CoIrSi2(010) surface in #26, 6.2 Å film by PBE -> surface energy 2.68 J/m2
monoclinic Ba2BiO6Ta(010) surface, 9.1 Å film by PBE -> surface energy 0.81 J/m2
HfSiTa(010) surface in #62, 5.4 Å film by optB88-vdW (remark: doubtful: it includes the strain energy of another functional's geometry) -> surface energy 2.73 J/m2
GeN2OSi(010) surface in #8, 4.5 Å film by PBE -> surface energy 1.94 J/m2
alpha-PbO2-type titanium(IV) oxide(100) surface, 9.2 Å film by Buckingham (force field) -> surface energy 2.42 J/m2; vs lab value: TiO2 (rutile, P42/mnm): mean surface energy = 2.2 J/m² (anhydrous surface)
aluminium antimonide(110) surface, 6.5 Å film by r2SCAN (remark: doubtful: it includes the strain energy of another functional's geometry) -> surface energy 0.69 J/m2
orthorhombic BaCl2 in Pnma, (001) surface, 9.4 Å film by r2SCAN -> surface energy 0.30 J/m2
Cu3Sn in P63/mmc, (0001) surface, 8.4 Å film by PET-MAD-S 1.6 (machine-learned potential) -> surface energy 1.08 J/m2
CsCl-type RuTi(110) surface, 13.1 Å film by PBE -> surface energy 2.56 J/m2
stage-1 C6Li(10-10) surface, 3.7 Å film by PBE (remark: doubtful: it includes the strain energy of another functional's geometry) -> surface energy 3.60 J/m2
orthorhombic barium dihydride(010) surface, 8.2 Å film by PBE (remark: doubtful: it includes the strain energy of another functional's geometry) -> surface energy 0.45 J/m2
TaW in Cmmm, (010) surface, 13.9 Å film by RPBE (remark: doubtful: it includes the strain energy of another functional's geometry) -> surface energy 2.55 J/m2
Al5Mo(10-10) surface in #182, 4.2 Å film by r2SCAN (remark: doubtful: it includes the strain energy of another functional's geometry) -> surface energy 2.01 J/m2
wurtzite ZnTe in P63mc, (10-10) surface, 7.4 Å film by PBEsol -> surface energy 0.29 J/m2; vs lab value: ZnTe (F-43m): surface energy = 0.56 J/m² ((110) face, fracture energy, fracture experiments)
As3Ga5P2(11-20) surface in #160, 8.0 Å film by PBE -> surface energy 0.60 J/m2
As3Ga4P(11-20) surface in #160, 8.0 Å film by PBEsol (remark: doubtful: it includes the strain energy of another functional's geometry) -> surface energy 0.73 J/m2
L10 NiPd(110) surface, 5.8 Å film by PBE -> surface energy 1.70 J/m2
chromium tetraboride(110) surface in #71, 9.7 Å film by PBEsol -> surface energy 2.66 J/m2
wurtzite gallium(III) antimonide(10-10) surface in #186, 14.9 Å film by PBE+D3(BJ) (remark: doubtful: it includes the strain energy of another functional's geometry) -> surface energy 0.59 J/m2
CaF2-type nickel disilicide(111) surface, 9.3 Å film by PBE (remark: doubtful: it includes the strain energy of another functional's geometry) -> surface energy 0.99 J/m2
N2TaW(100) surface in #44, 8.8 Å film by vdW-DF (remark: doubtful: it includes the strain energy of another functional's geometry) -> surface energy 2.24 J/m2
zinc-blende aluminum monophosphide(110) surface, 17.4 Å film by PW91 (remark: doubtful: it includes the strain energy of another functional's geometry) -> surface energy 0.95 J/m2
In3AlP4 in Cm, (010) surface, 8.3 Å film by PBE -> surface energy 0.62 J/m2
aluminium nitride(10-10) surface, 16.2 Å film by PET-OMAD-S (machine-learned potential) -> surface energy 2.27 J/m2
muriate of potash(001) surface, 9.4 Å film by LDA -> surface energy 0.19 J/m2; vs lab value: surface energy = 0.11 J/m² (single crystal, (001) face, 298 K, in air, cleavage)
orthorhombic magnesium germanium nitride(100) surface in #33, 13.7 Å film by PBEsol -> surface energy 1.76 J/m2
MoN3W2(010) surface in #8, 8.6 Å film by PET-MAD-S 1.6 (machine-learned potential) -> surface energy 1.97 J/m2
monoclinic zirconium oxide(001) surface in #14, 8.0 Å film by rigid-ion Morse (force field) -> surface energy 2.51 J/m2; vs lab value: ZrO2 (monoclinic, P21/c): mean surface energy = 2.9 J/m² (surface enthalpy, hydrated surface, averaged over facets, calorimetry on nanoparticles)
SSeZn2(11-20) surface in #160, 3.9 Å film by SevenNet-0 (machine-learned potential) -> surface energy 0.28 J/m2
face-centered cubic cobalt metal(110) surface, 3.7 Å film by EAM (force field) -> surface energy 3.50 J/m2; vs lab value: Co (Fm-3m): mean surface energy = 2.282 J/m² (high temperature, near melting point)
Na3As-type trisodium antimonide(0001) surface, 14.3 Å film by PBE -> surface energy 0.26 J/m2
zirconium titanate(100) surface in #12, 5.2 Å film by SevenNet-l3i5 (machine-learned potential) -> surface energy 0.73 J/m2